At the DFT-HSE06 level, the complex formed by a La dopant on an Al site and a Zr dopant on an Al site in corundum (aluminum oxide) (charge 0, spin 1/2, about C3 symmetry, nucleus: Al with 6 O at 1.83 to 2.00 Å, 2.89 Å from the atom with the most spin, mean of 3 alike) shows a quadrupole coupling eQVzz/h of ²⁷Al of 4.03 MHz, a field-gradient asymmetry η of 0.58, a net spin on the atom (in its Voronoi cell) of 0.002 electrons and a net d spin on the atom (in its PAW sphere) of 0.001 electrons. According to DD-PBE0 on HSE06 geometries, the complex formed by a Hf dopant on an Al site and an Y dopant on an Al site in aluminum nitride (charge 0, spin 1/2, about C1 symmetry, nucleus: Al with 4 N at 1.88 to 1.89 Å, 5.31 Å from the atom with the most spin) has a quadrupole coupling eQVzz/h of ²⁷Al of 1.76 MHz and a net spin on the atom (in its Voronoi cell) of 0.006 electrons.